Calculations on the band of the Si-N stretch of NH2 bonded to Hf and Si (mixed with the wag of NH2 bonded to Si; 2 modes per cell) at the reacting site after the step N-H* + Hf(NMe2)4 → N-Hf(NMe2)3* + HNMe2 on β-phase Si3N4 (10-10) surface with areal densities of 4.5 NH2/nm² and 4.5 NH/nm² (1.3 nm² per periodic cell) with PBEsol (remark: such values missed their lab check in r2SCAN+rVV10; the product may have lower forms) yield a harmonic wavenumber (intensity-weighted mean) of 745 cm-1.
With rev-vdW-DF2, we obtain for the band of the Si-O stretch of OH bonded to Ru and Si (one mode per cell) at the reacting site after the step O-H* + Ru(EtCp)(dmpd) → O-Ru(EtCp)* + Hdmpd (dmpd = 2,4-dimethylpentadienyl) on α-cristobalite SiO2(101) with 4.9 single silanols per nm² (1.6 nm² cell) (remark: such values missed their lab check in r2SCAN+rVV10; the product may have lower forms) a harmonic wavenumber of 821 cm-1.
With HSE06 at r2SCAN's lattice, we obtain for a nearest-neighbor Mn_Ga–Si_Ga pair in GaN (charge 0, Cs symmetry, local vibrational mode: the highest of 8, mainly a stretch of N-Si) a harmonic wavenumber of 832 cm-1.
Calculations on a nearest-neighbor Zn_Cu–H_i pair in cubic Cu2O (Pn-3m) (charge 0, C1 but nearly Cs symmetry, local vibrational mode: the 2nd highest of 3) with HSE06 at r2SCAN's lattice (remark: the structure may be metastable in r2SCAN) yield a harmonic wavenumber of 853 cm-1.
With r2SCAN+rVV10, we obtain for the band of the O-H stretch of OH bonded to Mo and two Zr (one mode per cell) at the reacting site after the step O-H* + MoO2Cl2 → O-MoO2Cl* + HCl on hydroxylated m-ZrO2(001) with 7.5 bridging OH/nm² (1.1 nm² per periodic cell) (remark: such values missed their lab check in r2SCAN+rVV10; the product may have lower forms) a harmonic wavenumber of 3755 cm-1, an anharmonic wavenumber (Morse estimate) of 3567 cm-1 and a harmonic wavenumber with D in place of H of 2733 cm-1.
Calculations on the band of the symmetric Mo-S stretch of SH bonded to three Mo (one mode per cell) at the reacting site after the step H2S → SH* + H* (H2S dissociates at a bond to H) on Mo(110), with half a layer of O in threefold hollows (2×1) (1.1 nm² cell) with PBEsol (remark: such values missed their lab check in r2SCAN+rVV10; the product may have lower forms) yield a harmonic wavenumber of 309 cm-1.
Calculations on the band of the O-H stretch of weakly hydrogen-bonded OH bonded to Si (mixed with the O-H stretch of OH bonded to Si; one mode per cell) at the reacting site after the step O-H* + SiMe3(NMe2) → O-SiMe3* + HNMe2 on OH-terminated Si(111) (one OH per surface Si atom) (1.2 nm² per periodic cell) with PBEsol (remark: an idealized termination; the product may have lower forms) yield a harmonic wavenumber of 3626 cm-1.
Calculations on N on O's site next to a vacancy of In in InGaZnO4 (P2/m) (Ga and Zn ordered in rows, charge +1, C1 symmetry, local vibrational mode: the 3rd highest of 3 found about its light atoms, mostly of atoms other than the defect's N) with RPBE at r2SCAN's lattice (remark: its lab check passed, but had no case like this; the defect has a further local mode, which wasn't calculated; may lie within the host's longitudinal optical band) yield a harmonic wavenumber of 700 cm-1.
With PBEsol, we obtain for the band of the bend of OH bonded to two Hf and Mo (the higher in wavenumber of 2 such; one mode per cell) at the reacting site before the step O-H* + O-MoO2Cl* → (O)2MoO2* + HCl (earlier: MoO2Cl2 binds at O-H and loses Cl as HCl) on hydroxylated monoclinic HfO2(001), with 7.6 bridging OH per nm² (1.1 nm² cell) (remark: such values missed their lab check in r2SCAN+rVV10) a harmonic wavenumber of 764 cm-1.
Calculations on a nearest-neighbor C_S–P_S pair in 2H-MoS2 (P6_3/mmc) (2H polytype, at the measured lattice, charge -1, C3v symmetry, local vibrational mode: the 2nd highest of 2) with PBEsol yield a harmonic wavenumber of 531 cm-1.
With PBEsol at r2SCAN's lattice, we obtain for N on O's site next to N on O's site in rhombohedral LaAlO3 (R-3c) (charge +1, C1 symmetry, local vibrational mode: the only one found about its light atoms, mainly a stretch of N-N) (remark: its lab check passed, but had no case like this) a harmonic wavenumber of 1038 cm-1.
With RPBE at r2SCAN's lattice, we obtain for a nearest-neighbor Si_La–H_i pair in hexagonal La2O3 (P-3m1) (charge -2, C1 symmetry, local vibrational mode: the highest of 5) (remark: the structure may be metastable in r2SCAN) a harmonic wavenumber of 1053 cm-1.